Computed values

Crystal  Symmetry  Case  Theory  Remark  Result  experimental value
monoclinic Al$_{4}$GeO$_{8}$  #12  -  LDA  -  hole mass (harmonic mean over directions) 4.225 m_e  -
trigonal ordered Na$_{0.75}$Li$_{0.25}$S  #164  -  LDA  doubtful  hole mass (harmonic mean over directions) 1.274 m_e  -
orthorhombic AlB$_{3}$N$_{4}$  #44  P = 2 GPa  PBE+D3(BJ)  doubtful  hole mass (harmonic mean over directions) 1.131 m_e  -
orthorhombic KScHf$_{2}$O$_{6}$  #38  -  TPSS  -  hole mass (harmonic mean over directions) 1.752 m_e  -
monoclinic Ge$_{2}$BiSb$_{3}$Te$_{8}$  #8  -  GLLB-SC  -  hole mass (harmonic mean over directions) 0.319 m_e  -
InPS4  I-4  -  GLLB-SC  -  hole mass (harmonic mean over directions) 1.007 m_e  -
cubic ordered Al$_{0.25}$Ga$_{0.75}$P  #215  biaxial ε$_{∥}$ = +2.4%, (001) plane  PBE  -  hole mass (harmonic mean over directions) 0.217 m_e; energy relative to the unstrained cell 9.407 meV/atom; mean in-plane stress, positive in tension 2.907 GPa  -
KNbSe3  R3m  -  mBJ  -  hole mass (harmonic mean over directions) 0.591 m_e  -
triclinic HFeO$_{2}$  #2  P = 6 GPa  LDA  -  hole mass (harmonic mean over directions) 1.366 m_e; largest spin moment on one atom 3.784 μB  HFeO2 (α (goethite), Pnma) at ambient pressure: ordered moment 4 μB (for Fe)
monoclinic SnWO$_{5}$  #6  (001) plane strained biaxially by +1%, remaining dimensions unchanged  PBE  -  hole mass (harmonic mean over directions) 2.166 m_e  -
rhombohedral LaScO$_{3}$ (lanthanum scandate)  #167  P = 2 GPa  SCAN  -  hole mass (harmonic mean over directions) 0.861 m_e  -
hexagonal H$_{4}$AsF  #186  -  PBE+D4  doubtful  hole mass (harmonic mean over directions) 4.302 m_e  -
CuGaPCl  I212121  -1% biaxial strain in the (001) plane  GLLB-SC  -  hole mass (harmonic mean over directions) 0.635 m_e  -
trigonal ordered GaTe$_{0.25}$Se$_{0.25}$S$_{0.5}$  #156  -  PBE+D3(BJ)  -  hole mass (harmonic mean over directions) 0.254 m_e; shear modulus (Hill average) 19.38 GPa; Young's modulus (Hill average) 48.33 GPa; elastic constant C11 91.98 GPa; elastic constant C12 23.32 GPa  -
monoclinic ordered Sc$_{0.25}$Al$_{0.25}$Ga$_{0.5}$N  #6  -  PBEsol  -  hole mass (harmonic mean over directions) 1.361 m_e  -
orthorhombic TiSi$_{3}$O$_{8}$  #42  in the unit cell of GeSi$_{3}$O$_{8}$  PBEsol  doubtful  hole mass (harmonic mean over directions) 1.567 m_e  -